crystal; system; method; remark; Arrhenius activation energy for reaction from the adsorbed state (400 °C) [eV]; log10(ν / s⁻¹) of the reaction out of the adsorbed state at 400 °C; log10 of the rate constant from the adsorbed state in s⁻¹ at 400 °C; lg of the reactive collision probability at the surface at 400 °C
amorphous SiO2 with 4.1 OH/nm²; "reaction [C4H9O3P]H* + MoO2Cl2 → [C4H9O3P]MoO2Cl* + HCl at a full inhibitor layer of butylphosphonic acid (bound by BuPO3H2 + OH* → PC4H10O3* + H2O; 3.4 per nm²), surface cell area 1.45 nm², p = 10 Pa"; transition-state theory on r2SCAN+rVV10; "not checked against measurements; one patch of a glass that a learned potential made; the slab has a lower form; with estimated vibrations"; 0.46; 13.2; 9.8; -1.6